r²SCAN+rVV10 run on amorphous Al2O3 with 7.2 OH per nm², reaction O-[C8H11O2Si]* + MoCl5 → O-MoCl4* + [C8H11O2Si]Cl at a full inhibitor layer of trimethoxy(phenyl)silane (bound by SiPh(OMe)3 + H* → SiC8H11O2* + CH4O; 1.8 per nm²), less one molecule per cell,, 1.11 nm² cell (remark: an unconfirmed saddle; one patch of a glass that a learned potential made; the slab has a lower form) finished: Si–Cl distance of the forming or breaking bond in the activated complex = 2.46 Å, Mo–O distance of the forming or breaking bond in the activated complex = 1.82 Å, Si–O distance of the forming or breaking bond in the activated complex = 1.83 Å, Mo–Cl distance of the forming or breaking bond in the activated complex = 2.49 Å
transition-state theory on optB88-vdW//r²SCAN+rVV10 run on amorphous Ta2O5 (4.7 OH per nm²) after chemisorption of (ethylcyclopentadienyl)(dimethylpentadienyl)ruthenium as O-Ru(EtCp)* at O-H* sites with release of Hdmpd, reaction Ru(EtCp)* + H2 → RuH(EtCp)* + H* (with that H on an atom that held the fragment), 1.27 nm² surface unit cell, gas-phase pressure of 10 Pa (remark: not checked against measurements; a bond of the adsorbed molecule is much longer than in the gas; one patch of a glass that a learned potential made; the precursor's own reaction is doubtful; the product can fall back, so it assumes a further step that takes 1 s; the slab has a lower form) finished: log10 of the site-normalised net rate (s⁻¹) at 150 °C, parallel reactions not considered = -14.9, log10 of the site-normalised net rate (s⁻¹) at 250 °C, parallel reactions not considered = -14.1, log10 of the site-normalised net rate (s⁻¹) at 350 °C, parallel reactions not considered = -13.5, log10 of the site-normalised net rate (s⁻¹) at 450 °C, parallel reactions not considered = -13.2
rev-vdW-DF2//r²SCAN+rVV10 run on rutile SnO2(110), hydroxylated (terminal OH: 4.7 nm⁻², bridging OH: 4.7 nm⁻²), RuO4 adsorbed, 1.29 nm² supercell (remark: not checked against measurements; sensitive to the slab's thickness) finished: ΔE_ads for the molecularly adsorbed state (negative = stable) = -0.34 eV
rev-vdW-DF2//r²SCAN+rVV10 run on methylated amorphous SiO2 with 2.8 Si-CH3/nm² and 1.4 OH/nm² (model of SiOCH), H2 adsorbed on a full inhibitor layer of butanoic acid (bound by nPrCOOH + OH* → C4H7O2* + H2O; 0.7 per nm²), 1.45 nm² supercell (remark: r2SCAN+rVV10 missed its lab check on layers' densities and losses; one patch of a glass that a learned potential made; the slab may have a lower form) finished: ΔE_ads for the molecularly adsorbed state (negative = stable) = -0.11 eV
r²SCAN+rVV10 run on bare Cu(111) surface, bis(acetylacetonato)dicarbonylruthenium adsorbed, 1.48 nm² supercell (remark: the adsorbed molecule has a nearly broken bond) finished: dipole moment change per cell upon adsorption (positive end outward = positive) = 0.97 e Å, work function change upon adsorption = -1.19 eV, zero-point correction to the adsorption energy, ΔE_ZPE = -0.09 eV, harmonic adsorption entropy at 250 °C and 1 bar = -203 J/(mol K)
transition-state theory on r²SCAN+rVV10 run on bare W(110) surface, reaction [C6H5N]H* + Ta(NtBu)(NMe2)3 → [C6H5N]Ta(NtBu)(NMe2)2* + HNMe2 (Ta(NtBu)(NMe2)3 = (tert-butylimido)tris(dimethylamido)tantalum) at a full inhibitor layer of aniline (bound by aniline → C6H6N* + ½ H2; 2.7 per nm²), less one molecule per cell,, 1.48 nm² surface unit cell, gas-phase pressure of 10 Pa (remark: not checked against measurements; from a constrained structure, not a true saddle; its electronic state is in doubt; with estimated vibrations) finished: log10 of the forward prefactor in s⁻¹ at 250 °C, with the adsorbed state as the initial state = 9.1, base-10 logarithm of the unimolecular rate constant from the adsorbed state in s⁻¹ at 250 °C = 3.2
transition-state theory on rev-vdW-DF2//r²SCAN+rVV10 run on 2×1 reconstruction of Si(100) with one OH and one H coadsorbed on each dimer and OH at the same end of every dimer in a row, bis(cyclopentadienyl)ruthenium adsorbed, 1.18 nm² surface unit cell, gas-phase pressure of 10 Pa (remark: not checked against measurements) finished: log10 θ_eq of the intact molecule at 250 °C, neglecting reactions = -6.1
transition-state theory on HSE06-D3(BJ)//r²SCAN+rVV10 run on amorphous MoO3 with 4.1 OH per nm² (a model of molybdenum's native oxide), reaction O-H* + MoCl5 → O-MoCl4* + HCl at a full inhibitor layer of bis(dimethylamino)dimethylsilane (bound by SiMe2(NMe2)2 + H* → SiC4H12N* + C2H7N; 2.0 per nm²), 1.46 nm² cell, gas at 10 Pa (remark: not checked against measurements; from a constrained structure, not a true saddle; its electronic state is in doubt; one patch of a glass that a learned potential made; with estimated vibrations) finished: log10 of the rate constant of the reverse reaction in s⁻¹ at 400 °C = 11.5, log10 of the reaction probability per impingement at T = 400 °C = -4.1
r²SCAN+rVV10 run on native cobalt oxide, modelled as wurtzite CoO(0001) with 5.7 bridging OH/nm², reaction C4H9S* → C4H8 + SH* at a full inhibitor layer of butanethiol (bound by BuSH + OH* → C4H9S* + H2O; 5.7 per nm²), 1.40 nm² supercell (remark: a structure isn't fully relaxed) finished: newly formed H-S bond length in the product = 1.35 Å
r²SCAN+rVV10 run on bare Ru(0001) surface, tris(acetylacetonato)ruthenium adsorbed, 1.57 nm² supercell (remark: crowded by its periodic images; the adsorbed molecule has a nearly broken bond) finished: dipole moment change per cell upon adsorption (positive end outward = positive) = 1.54 e Å, work function change upon adsorption = -1.81 eV, zero-point correction to the adsorption energy, ΔE_ZPE = -0.13 eV, harmonic adsorption entropy at 250 °C and 1 bar = -288 J/(mol K)
rev-vdW-DF2//r²SCAN+rVV10 run on TiN(111), with a full layer of O in the places of the next N, and H on one O in three, carrying the product of Ru(chd)(CO)3 → Ru(chd)(CO)2* + CO, H2 adsorbed, 0.93 nm² supercell (remark: not checked against measurements) finished: ΔE_ads for the molecularly adsorbed state (negative = stable) = -0.12 eV
optB88-vdW//r²SCAN+rVV10 run on aminated monoclinic HfO2(001), with 3.8 bridging NH2 and 3.8 bridging OH per nm², reaction O-H* + Ru(tmm)(CO)3 → O-Ru(CO)3(tmm·H)* (Ru(tmm)(CO)3 = tricarbonyl(trimethylenemethane)ruthenium), 1.06 nm² cell (remark: not checked against measurements; the slab has a lower form) finished: ΔE_rxn (separated reactants → adsorbed products) = -0.81 eV
transition-state theory on rev-vdW-DF2//r²SCAN+rVV10 run on AlN(0001), with NH2 on three in four of the top Al atoms and NH3 on the rest, carrying the product of N-H* + Ru(dmpd)2 → N-Ru(dmpd)* + Hdmpd, H2 adsorbed, 1.00 nm² supercell (remark: not checked against measurements; the polar slab has an unscreened field; the precursor's own reaction is doubtful; the reference surface relaxed to a lower form) finished: log10(k_des/s⁻¹) for molecular desorption at 150 °C = 11.9, log10(k_des/s⁻¹) for molecular desorption at 250 °C = 11.9, log10(k_des/s⁻¹) for molecular desorption at 350 °C = 11.8, log10(k_des/s⁻¹) for molecular desorption at 450 °C = 11.8
r²SCAN+rVV10 run on clean CoSi2(111) terminated by a Si-Co-Si trilayer, reaction MoF6 → MoF5* + F*, 1.10 nm² supercell (remark: this method missed its lab check on barriers; a higher saddle may lie on the way; a lower path may exist; a structure isn't fully relaxed; other bonds change too; the saddle covers only part of the step; the saddle may be that of another motion) finished: E_TS − E(separated reactants) = -2.24 eV
transition-state theory on ωB97M-V//r²SCAN+rVV10 run on Si0.5Ge0.5(100)-(2×1), with one H on each dimer atom, reaction Ge-H* + SiH3Cl → Ge-SiH3* + HCl, 1.22 nm² cell, gas at 10 Pa (remark: r2SCAN+rVV10 missed its lab check on sticking probabilities; one random arrangement of the alloy; with estimated vibrations) finished: base-10 logarithm of the unimolecular rate constant from the adsorbed state in s⁻¹ at 250 °C = -5.4
transition-state theory on r²SCAN+rVV10 run on a-Si3N4 with 4.3 NH2/nm² and 4.3 NH/nm², Si(NCO)4 adsorbed, 1.16 nm² supercell (remark: not checked against measurements; one patch of a glass that a learned potential made; the slab has a lower form) finished: Arrhenius activation energy for molecular desorption (250 °C) = 0.88 eV, log10(A_des / s⁻¹) for molecular desorption at 250 °C = 19.4, log10(k_des/s⁻¹) for molecular desorption at 150 °C = 9.0, log10(k_des/s⁻¹) for molecular desorption at 250 °C = 11.0, log10(k_des/s⁻¹) for molecular desorption at 350 °C = 12.3